Computed values

- Pa15SnN16 (Im-3m): DFT-PBEsol density ρ 13.31 g/cm³, energy above the convex hull of competing phases 129 meV atom⁻¹, density of states at the Fermi level 0.59 per eV per atom
- Ca2Rh3Si5 (Ibam, no. 72): DFT-r2SCAN density ρ 5.35 g/cm³, energy above the convex hull of competing phases 9 meV atom⁻¹, cohesion energy 5.22 eV/atom, density of states at the Fermi level 0.31 per eV per atom
- BaHfN2 (P4/nmm): r²SCAN+rVV10 density ρ 8.05 g/cm³, energy above the convex hull of competing phases -111 meV atom⁻¹, cohesion energy 6.27 eV/atom
- Li2NiMnTi2O8 (C2/m, no. 12): r²SCAN+U density ρ 4.07 g/cm³, energy above the convex hull of competing phases 30 meV atom⁻¹
- Rb2CuTaS4 (Fddd, no. 70): DFT-r2SCAN density ρ 3.95 g/cm³, energy above the convex hull of competing phases -13 meV atom⁻¹, cohesion energy 4.41 eV/atom
- Tb2Co2Al (Immm, no. 71): DFT-r2SCAN density ρ 8.19 g/cm³, energy above the convex hull of competing phases 12 meV atom⁻¹, density of states at the Fermi level 0.70 per eV per atom
- TiNi2B4 (Immm): DFT-r2SCAN density ρ 6.04 g/cm³, energy above the convex hull of competing phases 39 meV atom⁻¹, cohesion energy 6.12 eV/atom, density of states at the Fermi level 0.38 per eV per atom
- DySbTe2Se (R-3m): r²SCAN+rVV10 density ρ 6.50 g/cm³
- orthorhombic perovskite lanthanum orthochromite: r²SCAN+U density ρ 6.73 g/cm³, energy above the convex hull of competing phases -127 meV atom⁻¹ [observed: density 6.74 g/cm³ (perovskite)]
- Ir16O45(ClO3) (R3), no spin: DFT-r2SCAN density ρ 9.04 g/cm³, cohesion energy 4.43 eV/atom, density of states at the Fermi level 0.482 per eV per atom
- Ca3Mg9Al8Si12O48 (C2, no. 5): DFT-r2SCAN density ρ 3.57 g/cm³, energy above the convex hull of competing phases 18 meV atom⁻¹, cohesion energy 6.19 eV/atom
- Ag2ZrTe3 (C2/m, no. 12): DFT-r2SCAN density ρ 6.67 g/cm³, energy above the convex hull of competing phases 2 meV atom⁻¹, cohesion energy 3.62 eV/atom
- ZrAsS (P4/nmm, no. 129): r²SCAN+rVV10 density ρ 6.02 g/cm³, energy above the convex hull of competing phases 123 meV atom⁻¹, cohesion energy 5.35 eV/atom, density of states at the Fermi level 0.40 per eV per atom
- Ag18PdN6Se5O18 (P1, no. 1): DFT-r2SCAN density ρ 6.63 g/cm³, energy above the convex hull of competing phases 382 meV atom⁻¹, cohesion energy 3.11 eV/atom
- CrFe3As4 (Pm, no. 6): DFT-r2SCAN density ρ 7.25 g/cm³, energy above the convex hull of competing phases 49 meV atom⁻¹, cohesion energy 3.75 eV/atom, density of states at the Fermi level 0.52 per eV per atom
- InV3O9 (C2/c, no. 15): DFT-r2SCAN density ρ 3.14 g/cm³, energy above the convex hull of competing phases 2 meV atom⁻¹, cohesion energy 5.61 eV/atom